Computed values

When WC-type ZrTe is calculated with SCAN (remark: doubtful: it includes the strain energy of another functional's geometry), the ΔH_f is -1.02 eV/atom.